* LaIr2Zn2B in P4/mmm, substitutional Y impurity at the La site (Y_La), substitution level 1/4: r2SCAN a 4.136 Å, c-axis lattice parameter 5.687 Å, average distance from the dopant site to its 18 nearest neighbors 3.275 Å, relative change in mean atomic volume -1.329 %
* ordered Cd0.2Zn0.8Se0.8Te0.2 in Imm2, (010) surface, 6.2 Å thick layer: LDA electron affinity 4.09 eV
* Nb3W4 in R-3m: PET-MAD-S 1.6 (machine-learned potential) bulk elastic modulus 181 GPa
* ZrNi2Si3 in C2/m, substitutional Sb impurity at the Si site (Sb_Si) (5-fold site), substitution level 1/24: LDA (remark: doubtful: it includes the strain energy of another functional's geometry) substitution energy 1.48 eV
* Pd8Al2Sb in C2/m, (100) surface, 6.6 Å thick layer: HSE06 (remark: doubtful: it includes the strain energy of another functional's geometry) specific surface energy 1.65 J/m²
* Cs2MoOF5 in I4mm: HSE06 volume per atom 22.1 Å³/atom
* La4Ag3Cu in P4/mmm, (110) surface, 5.2 Å thick layer: HSE06 electron work function 2.76 eV
* Zn3GeSb4 in I-42m, neutral Zn-site vacancy (V_Zn) (site 2 of 2), calculated in a cell of 32 atoms: HSE06 density of states N(E) averaged over approximately E_F ± 0.4 eV 0.352 states/eV per atom
* LuCuIn in P31m, substitutional Sc impurity at the Lu site (Sc_Lu), substitution level 1/9: r2SCAN substitution energy 0.10 eV
* ordered InSe0.25S1.75 in Cm: rVV10 D_calc 4.416 g cm⁻³, average distance from each atom to its closest neighbor 2.436 Å, a 21.48 Å, b-axis length 3.838 Å, c-axis lattice parameter 7.144 Å, cell angle beta (conventional cell) 103.1 deg
* VNi3Se4 in P-43m, neutral Se-site vacancy (v_Se), relative to the pure elements, supercell of 32 atoms: OFR2 (remark: doubtful: it includes the strain energy of another functional's geometry) defect formation energy 3.17 eV
* Hf2RuRh in Fm-3m, neutral Ru-site vacancy (V_Ru), calculated in a cell of 32 atoms: r2SCAN average outward movement of the atoms coordinating the defect site -0.032 Å, largest host-atom relaxation distance 0.032 Å
* Ti4Al in Imma: r2SCAN density of states N(E) averaged over approximately E_F ± 0.2 eV 1.114 states/eV per atom
* MgSc2Co in P4/mmm, substitutional Hf impurity at the Sc site (Hf_Sc), substitution level 1/16: r²SCAN+rVV10 total spin moment per cell 9.159 Bohr magnetons, highest spin moment of any atom 1.465 Bohr magnetons
* La2Zn2Al3 in Cmcm: SevenNet-0 (machine-learned potential) arithmetic mean of the Voigt and Reuss shear moduli 18.04 GPa, aggregate Young's modulus Y (VRH) 49.13 GPa, Poisson's ratio (Hill) 0.362
* Nb2Pd in P4/nmm, substitutional Li impurity at the Pd site (Li_Pd), substitution level 1/8: HSE06 (remark: doubtful: it includes the strain energy of another functional's geometry) substitution energy 1.22 eV
* Mg2WPd9 in P4/mmm: PBEsol volume per atom 14.8 Å³/atom
* monazite-type strontium selenate, (001) surface, 10.4 Å thick layer: HSE06 computed E_g 5.81 eV
* Nb4CrN5 in I4/m, (001) surface, 6.5 Å thick layer: r2SCAN specific surface energy 1.55 J/m²
* ordered LaP0.5As0.5 in R-3m, (11-20) surface, 6.4 Å thick layer: PBEsol density of states N(E) averaged over approximately E_F ± 0.2 eV 0.580 states/eV per atom
* La2Cu2Ga in C2/m, neutral La-site vacancy (V_La), calculated in a cell of 35 atoms: HISS density of states N(E) averaged over approximately E_F ± 0.4 eV 0.553 states/eV per atom
* Ni9GeSb2 in P4/mmm, Pt substituting for Ni (site 4 of 4), 5.56% Pt: PBEsol density of states N(E) averaged over approximately E_F ± 0.4 eV 0.690 states/eV per atom
* CuCdAlTe3 in Cm: r²SCAN+D3(BJ)-ATM volume per atom 29.4 Å³/atom
* Nb5W2Mo5 in C2/m: optB88-vdW density of states N(E) averaged over approximately E_F ± 0.4 eV 0.613 states/eV per atom
* Hg2SiTe4 in I-42m, (101) surface, 5.6 Å thick layer: PBEsol specific surface energy 0.16 J/m²
* Mn5Si3-type Zr5Si3, substitutional Li impurity at the Si site (Li_Si), substitution level 1/12: r²SCAN+rVV10 (remark: doubtful: it includes the strain energy of another functional's geometry) substitution energy 3.62 eV
* ordered HfTaTe0.25Se0.75 in I4mm: r²SCAN-L (remark: doubtful: it includes the strain energy of another functional's geometry) formation enthalpy -0.71 eV/atom
* akimotoite (magnesium metasilicate), substitutional Re impurity at the Si site (Re_Si), substitution level 1/8: PBEsol (remark: doubtful: differences from other cells or methods may come from unequal k-meshes, smearings or other settings) highest spin moment of any atom 1.595 Bohr magnetons
* ordered WS0.5SeTe0.5 in P3m1, neutral W-site vacancy (V_W) (next to 3 Se and 3 Te), calculated in a cell of 24 atoms: LDA highest spin moment of any atom 0.011 Bohr magnetons
* stannite copper cadmium tin selenide in I-42m: r²SCAN+rVV10 computed widest band gap in the vicinity of the Fermi level 0.527 eV, computed HOMO-LUMO energy gap ΔE_HL 0.000 eV [experimental value: band gap 0.89 eV (tetragonal)]
* Mg4La6BC in C2/m: mBEEF computed E_g 0.00 eV
* SrPb2Te3 in C2/m, substitutional In impurity at the Pb site (In_Pb), substitution level 1/10: SevenNet-0 (machine-learned potential) substitution energy 0.37 eV